## AlCuF₆ (space group #148), (01-12) surface
DFT (r2SCAN) results
VBM depth below vacuum (semi-local functional): 11.46 eV
electron affinity (semilocal DFT): 9.47 eV

## Al₂SrS₄ (space group #97)
DFT (r2SCAN) results
density ρ: 2.71 g cm⁻³
E_hull (compound itself excluded from the hull): 27 meV/atom
atomisation energy per atom: 4.64 eV atom⁻¹

## MgCrO4 (space group R-3c)
r²SCAN0 results
calculated direct gap E_g^dir: 5.11 eV
density ρ: 2.90 g cm⁻³
E_hull (compound itself excluded from the hull): 173 meV/atom

## CaY2HfCON2 (space group P4/nmm)
DFT (r2SCAN) results
atomic volume: 13.9 Å^3/atom

## beta-SO₃ (space group #14)
DFT (r2SCAN) results
density ρ: 2.39 g cm⁻³
atomisation energy per atom: 3.99 eV atom⁻¹
observed: density = 2.42 g/cm³ (asbestos-like form); SO3 (phase not stated): cohesive energy = 1480.8 kJ/mol (298 K)

## V₁₅N₁₆ (space group #187)
DFT (r2SCAN) results
magnetic moment: 0.00 Bohr magnetons per atom

## BaIr2O6 (space group P21/m)
DFT (r2SCAN) results
atomic volume: 14.5 Å^3/atom

## scheelite-type WBaO₄, neutral O monovacancy, in the oxygen-rich limit
DFT (r2SCAN) results
defect formation energy: 5.53 eV